Within DFT (r2SCAN), rhombohedral In1 O6 Sb1 Sc2 in R3, No. 146 is found to have a Debye temperature (elastic) of 471.3 K. Within MACE-MPA-0 (machine-learned potential), orthorhombic Cd2 Mn1 N4 P1 in Fmm2, No. 42 is found to have a Debye temperature (elastic) of 394.6 K. hexagonal As1 Pd2 Te1 in P-6m2, No. 187 was studied in DFT-PBEsol, where its Debye temperature (elastic) equals 199.4 K. Within DFT (r2SCAN), monoclinic ordered Zr0.5Ti0.5Ag4 in C2/m, No. 12 is found to have a Debye temperature (elastic) of 243.8 K. tetragonal Cd1 Li2 Mg1 Sb2 in P-4m2, No. 115 was studied in DFT (LDA), where its Debye temperature (elastic) equals 277.4 K. Within AM05, tetragonal Al1 Au1 Pd2 in P4/mmm, No. 123 is found to have a Debye temperature (elastic) of 281.2 K. Within DFT-PBEsol, orthorhombic Al2 Ga3 N6 Y1 in C222, No. 21 is found to have a Debye temperature (elastic) of 541.8 K. tetragonal Al2 Co1 Ti1 in P4/mmm, No. 123 was studied in DFT (r2SCAN), where its Debye temperature (elastic) equals 616.0 K. orthorhombic Au2 S2 Se1 Sn1 in Cmc21, No. 36 was studied in DFT (r2SCAN), where its Debye temperature (elastic) equals 119.0 K. tetragonal Cr1 Os1 Ta2 in P4/mmm, No. 123 was studied in DFT (r2SCAN), where its Debye temperature (elastic) equals 366.5 K. monoclinic Cu2 Te1 in P21/c, No. 14 was studied in rVV10, where its Debye temperature (elastic) equals 215.5 K. When Cu2 Te1 (hexagonal, P6/mmm) is measured, the Debye temperature is 220 K. Within hybrid DFT (HSE06), monoclinic Al2 S2 Se3 in Cm, No. 8 (in the Ga2Se3S2 lattice) is found to have a Debye temperature (elastic) of 264.9 K. monoclinic Co2 Cr1 Mo4 W5 in C2/m, No. 12 was studied in DFT (r2SCAN), where its Debye temperature (elastic) equals 342.2 K. rhombohedral In1 Rb1 S2 in R-3m, No. 166 was studied in DFT (r2SCAN), where its Debye temperature (elastic) equals 267.3 K. Within DFT (r2SCAN), rhombohedral La1 Mg2 O6 Ta1 in R3, No. 146 is found to have a Debye temperature (elastic) of 471.0 K. orthorhombic Co2 Ge3 Hf3 Mo1 in Amm2, No. 38 was studied in hybrid DFT (HSE06), where its Debye temperature (elastic) equals 397.9 K. Within DFT (r2SCAN), monoclinic Al2 S3 Se3 Zr2 in Pm, No. 6 is found to have a Debye temperature (elastic) of 337.4 K. monoclinic Se4 Sr1 Y2 in P2/m, No. 10 was studied in hybrid DFT (HSE06), where its Debye temperature (elastic) equals 259.7 K. tetragonal Ba2 F2 Hg1 Se2 in P-4m2, No. 115 was studied in DFT-PBEsol, where its Debye temperature (elastic) equals 219.4 K. monoclinic Cd1 Li2 S2 Si1 Te2 in C2, No. 5 (in the Li2ZnSiS2Te2 lattice) was studied in DFT-PBEsol, where its Debye temperature (elastic) equals 197.6 K. tetragonal ordered ScTe0.5S0.5 in P4/mmm, No. 123 (in the Sc2TeSe lattice) was studied in DFT (r2SCAN), where its Debye temperature (elastic) equals 321.5 K. orthorhombic Ge2 La2 Mg1 Zn1 in Immm, No. 71 (in the MgZnLa2Sn2 lattice) was studied in DFT (r2SCAN), where its Debye temperature (elastic) equals 258.6 K. Within hybrid DFT (HSE06), monoclinic Ga4 O12 Sc1 Y3 in Pm, No. 6 is found to have a Debye temperature (elastic) of 587.1 K. Within DFT (r2SCAN), rhombohedral Cd4 Mg1 S1 Te4 in R3m, No. 160 is found to have a Debye temperature (elastic) of 173.8 K.